1. Hf (space group P6_3/mmc), Na impurity: optB86b-vdW on r2SCAN geometries (remark: the same calculation in r2SCAN missed its lab check on differences between solutes) equilibrium Ea for diffusion via vacancies, from the ground-state site 3.18 eV